Calculated properties

Within PBEsol on HSE06 geometries, a defect pair of Si substituting for Zr and Ti substituting for Zr in monoclinic zirconium dioxide in P2<sub>1</sub>/c (charge +1, spin 1/2, about C1 symmetry, nucleus: Zr with 7 O at 2.04 to 2.28 Å, 2.18 Å from the atom with the most spin) (remark: a lower, rearranged state exists; the isotropic part lacks core polarization) is found to have a ⁹¹Zr anisotropic hyperfine coupling constant b (A∥ = a + 2b) of -1.00 MHz.